compound, symmetry, system, functional, remark, result
monoclinic AsSeCl, #11, "ultrathin sheet, 2L", HSE06+D3, -, computed band gap 1.69 eV
monoclinic CaAl2O4, #11, "H-for-O substitution (H_O) (site 3 of 4), dopant: H, 12.5%", DD-RSH-CAM, doubtful, computed ε(lowest unoccupied) − ε(highest occupied) 1.228 eV
Sr3RhN3, P63/m, "(0001) surface, 5.3 Å film", CHGNet 0.3.0 (machine-learned potential), -, surface energy γ 0.21 J m-2
orthorhombic Cd2HgSeTe2, #36, "(010)-oriented surface, slab thickness = 7.8 Å", PBEsol+D3, -, computed band gap 1.31 eV
TiTaNbIr, F-43m, -, SevenNet-0 (machine-learned potential), -, formation energy -0.43 eV per atom
trigonal NiZn2Al6, #157, "neutral Ni-on-Al antisite (Ni_Al) (4-fold site), 27 atoms per supercell", r2SCAN meta-GGA, -, DOS near EF (about ±0.4 eV) 0.348 states/eV per atom
monoclinic Y2CuAgSe4, #6, -, DFT (PBEsol), -, mean atomic volume 23.7 Å³ per atom
monoclinic Cs2GeSeTe, #11, "(010)-oriented surface, slab thickness = 8.8 Å", r2SCAN meta-GGA, doubtful: it includes the strain energy of another functional's geometry, surface energy γ 0.12 J m-2
cubic Ag3VSe4, #215, "neutral vanadium-on-Ag antisite, 32 atoms per supercell", PBEsol+SOC, -, total spin magnetic moment of the cell 1.994 μ_B; maximum local spin moment 1.222 μ_B; largest orbital moment magnitude on any atom 0.036 μ_B
monoclinic ordered MoS0.5SeTe0.5, #8, "ultrathin sheet, 2L", r²SCAN+D3(BJ), -, computed smallest direct gap 1.259 eV
monoclinic BaCuCoF6, #5, "neutral Cu self-interstitial (Cu_i), 27 atoms per supercell", DFT (PBEsol), doubtful, computed maximum gap around the Fermi energy 0.969 eV
SrPb3Te4, Cmmm, "neutral Sr vacancy, 32-atom cell", r²SCAN+rVV10, "doubtful: the moment doesn't fit the electron count, so bands are partly filled on this k-mesh", total spin magnetic moment of the cell 0.681 μ_B; maximum local spin moment 0.122 μ_B